Calculated properties

At the LAK on r2SCAN geometries level, an O atom (bonded to 1 In and 2 Ga; 3.20 Å from the defect) at interstitial H (charge -1; as a hydroxyl; nearest metals Ga at 2.4 Å, In at 2.6 Å, Ga at 2.7 Å, Ga at 2.9 Å and Ga at 2.9 Å) in amorphous In-Ga oxide (In:Ga = 1:5) (remark: such values missed their lab check; a learned potential made the glass; metals trap two of the electrons, and in HSE06 such forms are almost never as stable as charge +1) shows a C_Q(¹⁷O) of 4.61 MHz.